When the Pt<sub>Si</sub>-C<sub>Si</sub> associate in diamond cubic silicon (charge -1, spin 1/2, about Cs symmetry, nucleus: Si with 4 Si at 2.35 to 2.39 Å, 5.44 Å from the atom with the most spin) is calculated with DD-PBE0 on HSE06 geometries, the integrated spin magnetization in the atom's Voronoi volume is 0.018 electrons.